Computed values

## Au3Al [No. 12]
r2SCAN results
elastic constant (C44): 55.9 GPa
elastic constant (C55): 39.6 GPa
elastic constant (C66): 42.2 GPa
elastic constant (C15): -12.3 GPa
elastic constant (C25): -0.5 GPa
elastic constant (C35): -26.4 GPa

## Y3ONS2 [No. 12]
r2SCAN results
elastic constant (C11): 161 GPa
elastic constant (C12): 53.5 GPa
elastic constant (C13): 45.6 GPa
elastic constant (C22): 185 GPa
elastic constant (C23): 62.9 GPa
elastic constant (C33): 160 GPa